BiHgI₃Zn₂ (Pm) by r2SCAN → enthalpy of formation -0.42 eV atom⁻¹
AlGa3N4 (P-43m) by DD-RSH-CAM → calculated E_gap 4.09 eV; vs experiment: Al0.25Ga0.75N (alloy): optical gap 4.2 eV (film, nanostructure, 10 K, approximate absorption edge, waveguide layer in GaN quantum dot heterostructure, photoluminescence excitation)